KSi₂P₃ [C2/c] was studied in revPBE, where its theoretical band gap equals 1.07 eV.

MnSiO₃ [P2₁/c] was studied in rev-vdW-DF2, where its theoretical band gap equals 1.86 eV.